| crystal | symmetry | functional | result |
|---|---|---|---|
| La2Au3Ga2 | Cmcm | r2SCAN | mean Bader atomic volume of lanthanum 22.2 Å3; mean Bader atomic volume of gold 26.9 Å3; mean Bader atomic volume of gallium 16.9 Å3 |
| Rb3Np2VS6 | C2/m, no. 12 | r2SCAN+rVV10 | NN V–S separation 2.62 Å; NN Np–S separation 2.76 Å; NN Rb–S separation 3.26 Å |